Calculated properties

Crystal	Case	Method	Remark	Result
F-terminated Si(100)-(2×1) (one F per dimer atom)	O atom (in C6H15O3Si; bonded to C and Si; one of 3 alike) of reacted Si(OEt)4 (split into C6H15FO3Si (with F from the slab, with no bond to the surface) and C2H5O (on Si)), at a coverage of 0.85/nm²	r2SCAN ΔSCF on r2SCAN+rVV10 geometries	not checked against measurements; other products may be lower	core-level O 1s binding-energy shift (relative to O bonded to C and Si in gaseous Si(OEt)4) 0.08 eV; initial-state part of the O 1s shift (relative to O bonded to C and Si in gaseous Si(OEt)4) 1.00 eV; final-state (screening) part of the O 1s shift (relative to O bonded to C and Si in gaseous Si(OEt)4) -0.92 eV
a-HfO2/a-InGaZnO4 stack	O atom (bonded to 1 Sn at 2.07 Å and 3 In at 2.11 to 2.35 Å; bonded to the added Sn; 3.3 Å into the amorphous InGaZnO4 from the interface) at Sn on Ga's site (charge +1; 3.3 Å into the amorphous InGaZnO4 from the interface) in a stack	HSE06 ΔSCF	atoms' shifts narrowly missed their lab check; one small model of the interface; includes a wider rearrangement of the stack	core-level O 1s binding-energy shift (relative to the mean line inside the amorphous InGaZnO4 without the defect) 0.40 eV
amorphous In-Zn oxide (In:Zn = 1:5)	O atom (neighbours Zn at 1.99 Å (which has 4 O), Zn at 2.00 Å (4 O), In at 2.09 Å (4 O), In at 2.23 Å (5 O); 2.73 Å from the defect) at interstitial H (charge -1; as H on metal; nearest metals In at 1.8 Å, Zn at 2.7 Å, In at 2.8 Å, Zn at 2.9 Å and Zn at 2.9 Å)	LAK ΔSCF on r2SCAN geometries	not checked against measurements; a learned potential made the glass; usually not the lowest form at this charge; includes a lasting rearrangement of the glass; without the cell's charged background, about 0.2 eV higher per unit of positive charge	core-level O 1s binding-energy shift (relative to its element's mean in the defect-free film) 0.39 eV
HfO2/SiO2 on strained Si0.75Ge0.25(001) with the in-plane lattice constant of Si	O atom (bonded to 2 Si at 1.65 to 1.66 Å with an angle of 142°; 2.1 Å from the defect's centre; 0.1 Å into the Si0.75Ge0.25 from the Si0.75Ge0.25/SiO2 interface at the channel's upper face) at a Si dangling bond (backed by one Ge, one O and one Si) with added F (charge 0; 0.2 Å into the Si0.75Ge0.25 from the Si0.75Ge0.25/SiO2 interface at the channel's upper face) in a stack	r2SCAN ΔSCF on HSE06 geometries	atoms' shifts narrowly missed their lab check; one small model of the interface; the alloy is an ordered stand-in; includes this model's interface dipole	core-level O 1s binding-energy shift (relative to the mean line inside the amorphous SiO2 on the channel's upper face without the defect) -0.82 eV
amorphous indium gallium zinc oxide with an atomic ratio of In:Ga:Zn = 5:1:3	O atom (neighbours Zn at 1.96 Å (which has 3 O), Zn at 2.05 Å (5 O), In at 2.13 Å (6 O), In at 2.28 Å (5 O); 2.53 Å from the defect) at an O vacancy with one H 3.0 Å away (charge -1; as H on metal; the missing O was bonded to 1 Ga and 2 Zn; the metals nearest to the vacant site are Ga at 1.6 Å, Zn at 1.7 Å, Zn at 2.0 Å, Zn at 3.0 Å and Zn at 3.2 Å)	r2SCAN ΔSCF	not checked against measurements; a learned potential made the glass; it may ionize in a larger cell; metals trap two of the electrons, and in HSE06 such forms are almost never as stable as charge +1; without the cell's charged background, about 0.2 eV higher per unit of positive charge	core-level O 1s binding-energy shift (relative to its element's mean in the defect-free film) -0.60 eV
amorphous In-Zn oxide (In:Zn = 1:3)	O atom (neighbours Zn at 1.91 Å (which has 4 O), Zn at 1.94 Å (3 O), Zn at 2.00 Å (3 O), In at 2.16 Å (5 O); 2.59 Å from the defect) at an O vacancy holding one H (charge +1; as H on metal; the missing O was bonded to 1 In and 3 Zn; nearest metals Zn at 2.0 Å, Zn at 2.1 Å, In at 2.4 Å, Zn at 2.8 Å and Zn at 3.4 Å)	LAK ΔSCF on r2SCAN geometries	not checked against measurements; a learned potential made the glass; without the cell's charged background, about 0.2 eV higher per unit of positive charge	core-level O 1s binding-energy shift (relative to its element's mean in the defect-free film) 0.29 eV
a-Al2O3/a-InGaZnO4 stack	O atom (bonded to 2 Al at 1.75 to 1.76 Å and 1 Ga at 1.94 Å; 3.9 Å from the defect's centre; 1.2 Å into the amorphous Al2O3 from the interface) at an O vacancy with 2 N in place of 2 O beside it (charge +2; 0.8 Å into the amorphous InGaZnO4 from the interface) in a stack	HSE06 ΔSCF	atoms' shifts narrowly missed their lab check; one small model of the interface; includes a wider rearrangement of the stack	core-level O 1s binding-energy shift (relative to the same atom without the defect) 1.18 eV
SiO2/Si(001) under 1.5% biaxial compressive strain	O atom (bonded to 1 H at 1.05 Å and 2 Si at 1.72 Å; bonded to the added H; 4.2 Å into the amorphous SiO2 from the interface) at interstitial H (charge +1; 4.8 Å into the amorphous SiO2 from the interface) in a stack	PBEsol ΔSCF on HSE06 geometries	atoms' shifts narrowly missed their lab check; one small model of the interface	core-level O 1s binding-energy shift (relative to the mean line inside the amorphous SiO2 without the defect) 2.62 eV; initial-state part of the O 1s shift (relative to the mean line inside the amorphous SiO2 without the defect) 2.80 eV; final-state (screening) part of the O 1s shift (relative to the mean line inside the amorphous SiO2 without the defect) -0.18 eV
amorphous HfO2 between TaN(001) electrodes with 4.8 more O per nm²	O atom (bonded to 1 Ta at 1.99 Å and 2 Hf at 2.11 to 2.34 Å; 2.6 Å from the defect's centre; 1.9 Å into the amorphous HfO2 from the electrode's outer plane) at O on N's site (0.9 Å outside the electrode's outer plane) in a stack	LAK ΔSCF on r2SCAN geometries	atoms' shifts narrowly missed their lab check; one small model of the interface; the stack has a lower, rebuilt form	core-level O 1s binding-energy shift (relative to the same atom without the defect) -0.18 eV
gaseous hydrogen peroxide (H2O2)	O atom (bonded to H and O; one of 2 alike), isolated molecule	all-electron r2SCAN ΔSCF on r2SCAN+rVV10 geometries	-	core-level O 1s binding-energy shift (relative to O bonded to 2 H in gaseous H2O) 0.96 eV
amorphous indium gallium oxide with an atomic In:Ga ratio of 1:5	O atom (neighbours Ga at 1.80 Å (which has 4 O), Ga at 1.80 Å (4 O); 2.68 Å from the defect) at an O vacancy with one H 3.2 Å away (charge -1; as H on metal; the missing O was bonded to 3 Ga; the metals nearest to the vacant site are Ga at 1.6 Å, In at 1.8 Å, Ga at 2.1 Å, Ga at 3.1 Å and Ga at 3.4 Å)	LAK ΔSCF on r2SCAN geometries	not checked against measurements; a learned potential made the glass; metals trap two of the electrons, and in HSE06 such forms are almost never as stable as charge +1; without the cell's charged background, about 0.2 eV higher per unit of positive charge	core-level O 1s binding-energy shift (relative to its element's mean in the defect-free film) -0.88 eV
a-SiO2/a-InGaZnO4 stack	O atom (bonded to 1 H at 0.99 Å and 2 In at 2.08 to 2.14 Å; bonded to the added H; 1.0 Å into the amorphous InGaZnO4 from the interface) at a Ga vacancy with added 2 H (charge -1; 2.4 Å into the amorphous InGaZnO4 from the interface) in a stack	r2SCAN ΔSCF on HSE06 geometries	atoms' shifts narrowly missed their lab check; one small model of the interface; includes a wider rearrangement of the stack; atoms move off their sites	core-level O 1s binding-energy shift (relative to the same atom without the defect) 0.90 eV